Computed values

According to r2SCAN, yttrium scandium silicide (Y$_4$ScSi$_3$) (I4/mcm) (remark: the magnetic order is undecided) has a magnetic moment of 0.24 μ_B/atom.
At the PBEsol level, vanadium cadmium carbide (V$_{16}$Cd$_8$C$_{11}$) (R$\bar{3}$m) shows a magnetic moment of 0.00 μ_B/atom.
According to r2SCAN, CaPt intermetallic (P4/mmm) has a magnetic moment of 0.00 μ_B/atom.
At the r2SCAN level, bismuth zirconium tungsten oxide (BiZr$_7$W$_{16}$O$_{64}$) (P1) shows a magnetic moment of 0.00 μ_B/atom.
According to r2SCAN, potassium lithium niobium sulfide (KLi$_2$NbS$_4$) (I$\bar{4}$2m) has a magnetic moment of 0.00 μ_B/atom.
According to r2SCAN, Mg$_3$Te$_2$I$_2$ (P$\bar{3}$m1) has a magnetic moment of 0.00 μ_B/atom.
According to r2SCAN, GaZn$_2$AsS$_2$ (Imm2) has a magnetic moment of 0.00 μ_B/atom.
At the r2SCAN level, nickel tungsten sulfide (NiW$_4$S$_8$) (P2$_1$/m) shows a magnetic moment of 0.00 μ_B/atom.
According to r2SCAN, scandium indium zirconium nitride (Sc$_2$In$_2$Zr$_2$N$_3$) (P$\bar{3}$m1) has a magnetic moment of 0.00 μ_B/atom.
At the r2SCAN level, hafnium vanadium nitride (HfV$_2$N$_3$) (Immm) shows a magnetic moment of 0.00 μ_B/atom.
At the r2SCAN level, LaLuC$_3$N$_6$ (R3c) shows a magnetic moment of 0.00 μ_B/atom.
At the HSE06 level, lanthanum copper tin oxide (La$_7$Cu$_{16}$SnO$_{32}$) (P1) (remark: the magnetic order is undecided) shows a magnetic moment of 0.16 μ_B/atom.
At the r2SCAN level, LT-Mo$_2$ZrO$_8$ shows a magnetic moment of 0.00 μ_B/atom.
At the r2SCAN+U level, barium zinc nickel oxide (Ba$_4$ZnNi$_2$O$_9$) (P321) shows a magnetic moment of 0.00 μ_B/atom.
At the r2SCAN level, scandium hafnium tungsten carbide (ScHf$_7$W$_4$C$_{12}$) (Pm) shows a magnetic moment of 0.00 μ_B/atom.
At the r2SCAN+rVV10 level, In3Al3SiS8 (P222) shows a magnetic moment of 0.00 μ_B/atom.
At the r2SCAN level, La3AlN (P63/mmc) shows a magnetic moment of 0.00 μ_B/atom.
At the HSE06+D3 level, tin selenide (SnSe) (Cmc2$_1$) shows a magnetic moment of 0.00 μ_B/atom.
At the PBEsol level, scandium tantalum nitride (Sc$_5$Ta$_6$N$_{12}$) (R$\bar{3}$m) shows a magnetic moment of 0.00 μ_B/atom.
According to r2SCAN, CeTe$_2$O$_6$ (Pbcn) has a magnetic moment of 0.00 μ_B/atom.
At the HSEsol level, Nb$_8$CuBa$_8$K$_7$S$_{32}$ (P1) shows a magnetic moment of 0.00 μ_B/atom.
According to r2SCAN+rVV10, MoSr$_{23}$Si$_7$PO$_8$ (Pm) has a magnetic moment of 0.00 μ_B/atom.
At the r2SCAN level, Na2Si25C24H15I (P1) shows a magnetic moment of 0.00 μ_B/atom.
According to r2SCAN, Sn$_7$Ti$_3$ScSbO$_{16}$ (P1) has a magnetic moment of 0.00 μ_B/atom.